{"compound": "Ta3Pt4", "space_group": "I4/mmm", "method": "r2SCAN meta-GGA", "plasma frequency ωp [eV]": 4.21, "RMS Fermi velocity [×10⁵ m/s]": 5.31, "product of electrical resistivity ρ and carrier mean free path λ [×10⁻¹⁶ Ω m²]": 15.3, "lowest plasma frequency ωp [eV]": 2.83, "maximum plasma energy ħω_p [eV]": 4.75, "product of resistivity and electron mean free path along the most favourable axis [×10⁻¹⁶ Ω m²]": 12.3}
{"compound": "rhombohedral BaAu5", "space_group": "R32, No. 155", "method": "r2SCAN meta-GGA", "plasma frequency ωp [eV]": 4.09, "RMS Fermi velocity [×10⁵ m/s]": 7.39, "product of electrical resistivity ρ and carrier mean free path λ [×10⁻¹⁶ Ω m²]": 22.0, "lowest plasma frequency ωp [eV]": 3.75, "maximum plasma energy ħω_p [eV]": 4.70, "product of resistivity and electron mean free path along the most favourable axis [×10⁻¹⁶ Ω m²]": 16.6}
{"compound": "orthorhombic Nb2Ru3Ir3", "space_group": "Pmmm, No. 47", "method": "r2SCAN meta-GGA", "plasma frequency ωp [eV]": 6.15, "RMS Fermi velocity [×10⁵ m/s]": 5.07, "product of electrical resistivity ρ and carrier mean free path λ [×10⁻¹⁶ Ω m²]": 7.37, "lowest plasma frequency ωp [eV]": 5.45, "maximum plasma energy ħω_p [eV]": 6.50, "product of resistivity and electron mean free path along the most favourable axis [×10⁻¹⁶ Ω m²]": 6.60}
{"compound": "monoclinic La2NiSi2", "space_group": "C2/m, No. 12", "method": "r2SCAN meta-GGA", "plasma frequency ωp [eV]": 1.56, "RMS Fermi velocity [×10⁵ m/s]": 2.28, "product of electrical resistivity ρ and carrier mean free path λ [×10⁻¹⁶ Ω m²]": 50.9, "lowest plasma frequency ωp [eV]": 1.23, "maximum plasma energy ħω_p [eV]": 1.71, "product of resistivity and electron mean free path along the most favourable axis [×10⁻¹⁶ Ω m²]": 42.4}
{"compound": "orthorhombic Ni2Pd", "space_group": "Pnma, No. 62", "method": "r2SCAN meta-GGA", "plasma frequency ωp [eV]": 4.83, "RMS Fermi velocity [×10⁵ m/s]": 3.25, "product of electrical resistivity ρ and carrier mean free path λ [×10⁻¹⁶ Ω m²]": 9.96, "lowest plasma frequency ωp [eV]": 4.34, "maximum plasma energy ħω_p [eV]": 5.10, "product of resistivity and electron mean free path along the most favourable axis [×10⁻¹⁶ Ω m²]": 7.98}
{"compound": "monoclinic Ti3Te2Se2", "space_group": "C2/m, No. 12", "method": "r2SCAN meta-GGA", "plasma frequency ωp [eV]": 1.81, "RMS Fermi velocity [×10⁵ m/s]": 2.50, "product of electrical resistivity ρ and carrier mean free path λ [×10⁻¹⁶ Ω m²]": 40.4, "lowest plasma frequency ωp [eV]": 1.20, "maximum plasma energy ħω_p [eV]": 2.56, "product of resistivity and electron mean free path along the most favourable axis [×10⁻¹⁶ Ω m²]": 22.0}
{"compound": "orthorhombic NbIrGe", "space_group": "Pnma, No. 62", "method": "r2SCAN meta-GGA", "plasma frequency ωp [eV]": 1.81, "RMS Fermi velocity [×10⁵ m/s]": 3.22, "product of electrical resistivity ρ and carrier mean free path λ [×10⁻¹⁶ Ω m²]": 49.6, "lowest plasma frequency ωp [eV]": 1.52, "maximum plasma energy ħω_p [eV]": 1.99, "product of resistivity and electron mean free path along the most favourable axis [×10⁻¹⁶ Ω m²]": 41.9}
{"compound": "hexagonal Ba4Pt9In13", "space_group": "P-6m2, No. 187", "method": "r2SCAN meta-GGA", "plasma frequency ωp [eV]": 3.35, "RMS Fermi velocity [×10⁵ m/s]": 4.78, "product of electrical resistivity ρ and carrier mean free path λ [×10⁻¹⁶ Ω m²]": 22.4, "lowest plasma frequency ωp [eV]": 1.93, "maximum plasma energy ħω_p [eV]": 5.12, "product of resistivity and electron mean free path along the most favourable axis [×10⁻¹⁶ Ω m²]": 10.0}
{"compound": "tetragonal CaMnNiP2", "space_group": "I-4m2, No. 119", "method": "r2SCAN meta-GGA", "plasma frequency ωp [eV]": 3.49, "RMS Fermi velocity [×10⁵ m/s]": 3.97, "product of electrical resistivity ρ and carrier mean free path λ [×10⁻¹⁶ Ω m²]": 18.9, "lowest plasma frequency ωp [eV]": 3.16, "maximum plasma energy ħω_p [eV]": 4.07, "product of resistivity and electron mean free path along the most favourable axis [×10⁻¹⁶ Ω m²]": 12.9}
{"compound": "cubic WMo", "space_group": "Fd-3m, No. 227", "method": "r2SCAN meta-GGA", "plasma frequency ωp [eV]": 7.51, "RMS Fermi velocity [×10⁵ m/s]": 9.00, "product of electrical resistivity ρ and carrier mean free path λ [×10⁻¹⁶ Ω m²]": 8.47}
{"compound": "orthorhombic La2NiZrS5", "space_group": "Cmc21, No. 36", "method": "r2SCAN meta-GGA", "plasma frequency ωp [eV]": 0.37, "RMS Fermi velocity [×10⁵ m/s]": 1.54, "product of electrical resistivity ρ and carrier mean free path λ [×10⁻¹⁶ Ω m²]": 611, "lowest plasma frequency ωp [eV]": 0.29, "maximum plasma energy ħω_p [eV]": 0.47, "product of resistivity and electron mean free path along the most favourable axis [×10⁻¹⁶ Ω m²]": 409}
{"compound": "orthorhombic Mg2Pt2ZnSi", "space_group": "Ibam, No. 72", "method": "r2SCAN meta-GGA", "plasma frequency ωp [eV]": 4.91, "RMS Fermi velocity [×10⁵ m/s]": 6.72, "product of electrical resistivity ρ and carrier mean free path λ [×10⁻¹⁶ Ω m²]": 14.9, "lowest plasma frequency ωp [eV]": 3.94, "maximum plasma energy ħω_p [eV]": 5.61, "product of resistivity and electron mean free path along the most favourable axis [×10⁻¹⁶ Ω m²]": 11.4}
{"compound": "orthorhombic TiIn2", "space_group": "Cmmm, No. 65", "method": "r2SCAN meta-GGA", "plasma frequency ωp [eV]": 3.32, "RMS Fermi velocity [×10⁵ m/s]": 4.41, "product of electrical resistivity ρ and carrier mean free path λ [×10⁻¹⁶ Ω m²]": 20.8, "lowest plasma frequency ωp [eV]": 2.74, "maximum plasma energy ħω_p [eV]": 3.63, "product of resistivity and electron mean free path along the most favourable axis [×10⁻¹⁶ Ω m²]": 17.4}
{"compound": "cubic ScCoNiZn", "space_group": "F-43m, No. 216", "method": "r2SCAN meta-GGA", "plasma frequency ωp [eV]": 3.69, "RMS Fermi velocity [×10⁵ m/s]": 4.83, "product of electrical resistivity ρ and carrier mean free path λ [×10⁻¹⁶ Ω m²]": 18.6}
{"compound": "Ca2SnGe", "space_group": "Amm2", "method": "r2SCAN meta-GGA", "plasma frequency ωp [eV]": 2.88, "RMS Fermi velocity [×10⁵ m/s]": 4.84, "product of electrical resistivity ρ and carrier mean free path λ [×10⁻¹⁶ Ω m²]": 31.1, "lowest plasma frequency ωp [eV]": 2.23, "maximum plasma energy ħω_p [eV]": 3.16, "product of resistivity and electron mean free path along the most favourable axis [×10⁻¹⁶ Ω m²]": 24.8}
{"compound": "Hf4RhZn3", "space_group": "P4/mmm", "method": "r2SCAN meta-GGA", "plasma frequency ωp [eV]": 3.12, "RMS Fermi velocity [×10⁵ m/s]": 4.17, "product of electrical resistivity ρ and carrier mean free path λ [×10⁻¹⁶ Ω m²]": 21.9, "lowest plasma frequency ωp [eV]": 2.57, "maximum plasma energy ħω_p [eV]": 3.37, "product of resistivity and electron mean free path along the most favourable axis [×10⁻¹⁶ Ω m²]": 19.6}